Calculations on zirconium diantimonide (space group I4/mcm) with DFT-r2SCAN yield an electronic density of states near the Fermi level (within about 0.2 eV) of 0.184 states/eV per atom.
Calculations on SnGeMo2O8 (space group Imm2) with DFT-HSE06 (remark: not the ground state; doubtful) yield a theoretical band gap E$_{g}$ of 0.50 eV.
Calculations on CuScSi (space group P$\bar{6}$2m) with SevenNet-l3i5 (machine-learned potential) yield a V/N of 15.6 Å³/atom.
With DFT-PBEsol, we obtain for SnZrBa$_{2}$O$_{6}$ (space group P4/mmm) (remark: without LO-TO splitting) a highest phonon wavenumber at q = 0 (without LO–TO splitting) of 712 1/cm.
Calculations on NbAl$_{2}$KO$_{6}$ (space group C2/m) with DFT-HSE06 (remark: doubtful: it includes the strain energy of another functional's geometry) yield a formation energy from the elements of -2.70 eV atom⁻¹.
Calculations on trimanganese silicide (space group Pm$\bar{3}$m) (in the unit cell of Mn$_{3}$Ge) with SevenNet-0 (machine-learned potential) (remark: without LO-TO splitting) yield a highest phonon wavenumber at q = 0 (without LO–TO splitting) of 258 1/cm.
With DFT-PBEsol, we obtain for AuNbB (space group P$\bar{6}$2m) (in the unit cell of NbNiB) a ⟨d$_{NN}$⟩ of 2.263 angstrom and a mean bond length between the Au site and its 12 nearest neighbours of 2.492 angstrom.
With MACE-MPA-0 (machine-learned potential), we obtain for HfZrTa2Ge2 (space group I4mm) (-0.5% uniaxial strain along [110]) a lowest Γ-point phonon frequency excluding acoustic modes (imaginary reported as negative) of 84.96 1/cm.
Calculations on PdRuTi$_{4}$ (space group P4/mmm) with DFT (LDA) yield an electronic density of states near the Fermi level (within about 0.4 eV) of 0.826 states/eV per atom.
With AK13, we obtain for KCsSb$_{2}$STe$_{2}$Se (space group P1) a conduction-band effective mass of 0.96 m₀.
Calculations on Al$_{10}$TiW (space group P312) with r2SCAN+rVV10 yield a formation energy from the elements of -0.19 eV atom⁻¹.
Calculations on Tl$_{2}$Al$_{3}$P$_{3}$S$_{3}$ (space group Pm) with r2SCAN+SOC (remark: doubtful) yield a directionally averaged hole effective mass (harmonic mean) of 1.407 m₀.